Simulation summary

bixbyite indium sesquioxide, fluorine–nitrogen complex (F_O–N_O), charge +1, spin 1/2, about C1 symmetry, nucleus: In with 1 N at 2.11 Å, 4 O at 2.16 to 2.19 Å and 1 F at 2.28 Å, 2.11 Å from the atom with the most spin by PBEsol on HSE06 geometries -> indium-115 quadrupole coupling constant eQV_zz/h -233 MHz, net unpaired spin inside the atomic Voronoi polyhedron -0.006 electrons
InGaZnO4 [P2/m], Se on O's site, Ga and Zn ordered in rows, charge +3, spin 1/2, on the O site with 1 Ga and 3 In at a mean 2.15 Å, about C1 symmetry, nucleus: In with 6 O at 2.15 to 2.27 Å, 3.2 Å from the atom with the most spin by DD-PBE0 on HSE06 geometries (remark: this charge is never the stable one) -> indium-115 quadrupole coupling constant eQV_zz/h 196 MHz, net unpaired spin inside the atomic Voronoi polyhedron -0.003 electrons